reaction Rh(CH2CHCH2)(CO)2* → Rh(CH2CHCH2)(CO)* + CO* on Si-terminated MnP-type RhSi(011) (axes b < a < c) precovered with 7.6 I per nm², 1.58 nm² cell
functional: RPBE//rev-vdW-DF2
energy of the transition state relative to the gas-phase reactant: 1.52 eV

atomic H adsorbed on Si-terminated NbSi2(10-12) precovered with 5.9 N per nm², 1.53 nm² cell
functional: optB88-vdW//rev-vdW-DF2
remark: the same calculation in rev-vdW-DF2 missed its lab check on clean surfaces; the surface itself rearranges; the layer has a lower arrangement that the search missed
formation energy (against H2(g)): -0.43 eV
change in adsorption energy from the clean surface (positive if weaker): -0.01 eV